DFT results

## amorphous SiO2 with 4.1 OH per nm², reaction O-H* + RuO4 → O-RuO3(OH)* at a full inhibitor layer of butyltrihydroxysilane (bound by Si(nBu)(OH)3 + H* → SiC4H11O2* + H2O; 2.8 per nm²), less one molecule per cell,, 1.45 nm² cell
optB88-vdW//r2SCAN+rVV10 results
remark: not checked against measurements; one patch of a glass that a learned potential made; the slab has a lower form
ETS − E(separated reactants): 0.51 eV
ETS − EIS, with the adsorbed state as initial state (IS): 1.25 eV
ETS(inhibited) − ETS(uninhibited), each at its best site: -0.02 eV
reaction energy with the products still adsorbed, referenced to the separated reactants: 0.21 eV